DFT results

Cu2BeO3 [Pmmn] / r2SCAN+U+rVV10 / E_form: -1.32 eV atom⁻¹
MnAg3 [I4/mmm] / r²SCAN / E_form: 0.04 eV atom⁻¹
CoNiBe6 [Fm-3m] / r²SCAN / E_form: -0.21 eV atom⁻¹
SrRhAl4Si2 [P4/mmm] / r²SCAN / E_form: -0.58 eV atom⁻¹
TaNiB2 [Pnma] / PBEsol / E_form: -0.68 eV atom⁻¹
BaCaMgTe3 [Pnma] / r²SCAN / E_form: -1.65 eV atom⁻¹
paramontroseite vanadium(IV) oxide [Pnma] / r²SCAN / E_form: -2.57 eV atom⁻¹; vs experiment: V2O4 (P21/c): formation enthalpy = -342 kcal/mol (298 K)
Ta5Sn2Ge [Cmcm] / r2SCAN+rVV10 / E_form: -0.07 eV atom⁻¹
Ba3AgHBrF3 [Imm2] / r²SCAN / E_form: -2.60 eV atom⁻¹
GaAl2N3 [Pnnm] / HSEsol / E_form: -1.26 eV atom⁻¹
yttrium orthoborate [R32] / r2SCAN+rVV10 / E_form: -3.36 eV atom⁻¹
BaCu2O [P4/nmm] / r²SCAN / E_form: -1.13 eV atom⁻¹
ordered BaAlGe0.75Si0.25 [P-6m2] / r2SCAN+rVV10 / E_form: -0.56 eV atom⁻¹
HfB2O5 [P1] / r²SCAN / E_form: -2.95 eV atom⁻¹
copper tantalum telluride [Pc] / r²SCAN / E_form: -0.04 eV atom⁻¹
NdCu2BS4 [P3_121] / r²SCAN / E_form: -1.03 eV atom⁻¹
wolframite-type iron(III) vanadate / r2SCAN+U / E_form: -2.04 eV atom⁻¹; vs experiment: FeVO4 (P-1): formation enthalpy = -277.72 kcal/mol (298 K)
PbFCl-type lanthanum fluoride sulfide / r²SCAN / E_form: -3.46 eV atom⁻¹
CoCuAl3 [Cmcm] / r²SCAN / E_form: -0.32 eV atom⁻¹
Y5C3 [R-3m] / r²SCAN / E_form: -0.42 eV atom⁻¹
bismuth trioxide [R-3c] / r2SCANh / E_form: -1.19 eV atom⁻¹; vs experiment: Bi2O3 (P21/c): formation enthalpy = -577 kJ/mol, or -1.196 eV/atom (298 K)
Eu2HoTaO6 [P2_1/c] / r²SCAN / E_form: -3.46 eV atom⁻¹
Be19CrO20 [P-4m2] / r2SCAN+U / E_form: -2.98 eV atom⁻¹
Be2Si [Fm-3m] / PBEsol / E_form: 0.23 eV atom⁻¹
Li2In4AlAs3Se4 [I-4m2] / r2SCAN+rVV10 / E_form: -0.78 eV atom⁻¹
indium triiodide [P-3] / r²SCAN / E_form: -0.60 eV atom⁻¹; vs experiment: InI3 (P21/c): formation enthalpy = -55 kcal/mol (298 K)
Rb3Sb2Br9 [P-3c1] / r2SCAN+rVV10 / E_form: -1.28 eV atom⁻¹
CuPt-ordered GaAlAs2 [R3m] / HSE06 / E_form: -0.53 eV atom⁻¹
CaCu2Al [R-3m] / r²SCAN / E_form: -0.28 eV atom⁻¹
NaAu3Ga4S8 [Pbam] / r2SCANh / E_form: -0.71 eV atom⁻¹
Na5AgP2 [Pmn2_1] / r²SCAN / E_form: -0.42 eV atom⁻¹
CaTaSbO6 [P312] / HSE06 / E_form: -2.46 eV atom⁻¹